[rMS-RPBEl] ScTiIrNi (F-43m), (110) surface, 6.6 Å film (remark: doubtful: it includes the strain energy of another functional's geometry): γ_surf = 1.56 J m⁻²
[HSE06] CsRu₂P₂ (I4/mmm): computed band gap = 0.00 eV
[TASK] ZrPt₂S₂Se₄ (Cm), nanosheet, 4 layers (remark: doubtful): VBM depth below vacuum = 5.91 eV
[PBEsol] Ir₄Pt₄CuNi₅ (P1̄): E_f = 0.02 eV/atom